DFT results

[r2SCAN+rVV10] wurtzite-stannite copper cadmium germanium selenide: volumetric mass density = 5.73 g cm⁻³, E_compound − E_competing phases = 6 meV/atom, crystal binding energy relative to isolated atoms = 3.45 eV per atom [experiment: density 5.638 g/cm³ (β, orthorhombic)]